Simulation summary

With PBE, we obtain for C1 Nb1 Ta1 in P3m1, trigonal an enthalpy of formation of -0.61 eV atom⁻¹.
With LAK, we obtain for ordered Mg0.125Cd0.125Zn0.75O in Cm, monoclinic an average electron effective mass of 0.21 m_e.
With LDA, we obtain for the Be2 Ca1 Ge2(1 0 0) surface in P4/nmm, tetragonal (12.1 Å film) (remark: doubtful: it includes the strain energy of another functional's geometry) a surface energy per unit area of 1.14 J m-2.
Calculations on the Al5 Ga1 Ti6(0 0 1) surface in C2/m, monoclinic (11.8 Å film) with r2SCAN+SOC yield a vacuum work function of 4.16 eV.